Simulation summary

1. alpha-W$_2$C in P-3m1, #164, biaxially strained by +1.6% in the (0001) plane: optB88-vdW DOS within ~0.2 eV of E$_F$ 0.473 states/eV per atom, mean Fermi velocity ⟨v$_F$⟩ 6.680 10⁵ m/s, total energy per atom referenced to zero strain 8.172 meV atom⁻¹, avg. in-plane stress (+ = tension) 6.514 GPa
2. PdCo3Si2 in P-3m1, at 3 GPa: PBE DOS within ~0.2 eV of E$_F$ 0.652 states/eV per atom, spin polarisation in the vicinity of the Fermi level -15.88 %, largest on-site spin moment 0.522 μB